rhombohedral Fe1 La2 Li1 O6 (R-3, rhombohedral), Li-site Pt, 1 in 4 | DFT (PBEsol) (remark: not the ground state; doubtful: the moment doesn't fit the electron count, so bands are partly filled on this k-mesh) | total magnetization of the cell: 14.34 μB | largest single-site spin moment (m_max): 2.859 μB
ZrBrCl, Se substituting for Cl in a sheet, 25% Se | DFT (PBEsol) (remark: doubtful) | total magnetization of the cell: 0.249 μB | largest single-site spin moment (m_max): 0.080 μB